r2SCAN run on La₂Au₃Al₄Si (space group P4̄m2) finished: imaginary part of the interband dielectric function at 3 eV = 13, imaginary part of the interband dielectric function at 5 eV = 8.4
r2SCAN run on PtZnSi (space group Pnma) finished: imaginary part of the interband dielectric function at 3 eV = 10, imaginary part of the interband dielectric function at 5 eV = 8.8
r2SCAN run on SrAg3Cd2 (space group P6/mmm) finished: imaginary part of the interband dielectric function at 3 eV = 4.0, imaginary part of the interband dielectric function at 5 eV = 3.9
r2SCAN run on NbVW (space group Cmme) finished: imaginary part of the interband dielectric function at 0.5 eV = 98, imaginary part of the interband dielectric function at 0.75 eV = 60, imaginary part of the interband dielectric function at 1 eV = 45, imaginary part of the interband dielectric function at 1.25 eV = 31, imaginary part of the interband dielectric function at 1.5 eV = 27, imaginary part of the interband dielectric function at 2 eV = 26
r2SCAN run on WCoNiRu (space group Pmmm) finished: imaginary part of the interband dielectric function at 0.5 eV = 71, imaginary part of the interband dielectric function at 0.75 eV = 71, imaginary part of the interband dielectric function at 1 eV = 60, imaginary part of the interband dielectric function at 1.25 eV = 58, imaginary part of the interband dielectric function at 1.5 eV = 59, imaginary part of the interband dielectric function at 2 eV = 41
r2SCAN run on YVRu2 (space group P4/mmm) finished: imaginary part of the interband dielectric function at 0.5 eV = 49, imaginary part of the interband dielectric function at 0.75 eV = 33, imaginary part of the interband dielectric function at 1 eV = 31, imaginary part of the interband dielectric function at 1.25 eV = 42, imaginary part of the interband dielectric function at 1.5 eV = 43, imaginary part of the interband dielectric function at 2 eV = 36
r2SCAN run on Mg₇Zn₂ (space group P3̄m1) finished: imaginary part of the interband dielectric function at 0.5 eV = 130, imaginary part of the interband dielectric function at 0.75 eV = 110, imaginary part of the interband dielectric function at 1 eV = 87, imaginary part of the interband dielectric function at 1.25 eV = 41, imaginary part of the interband dielectric function at 1.5 eV = 28, imaginary part of the interband dielectric function at 2 eV = 13
r2SCAN+rVV10 run on LiRaPo₂ (space group P4/nmm) finished: imaginary part of the interband dielectric function at 0.5 eV = 1.1, imaginary part of the interband dielectric function at 0.75 eV = 0.34, imaginary part of the interband dielectric function at 1 eV = 0.30, imaginary part of the interband dielectric function at 1.25 eV = 0.48, imaginary part of the interband dielectric function at 1.5 eV = 0.52, imaginary part of the interband dielectric function at 2 eV = 0.62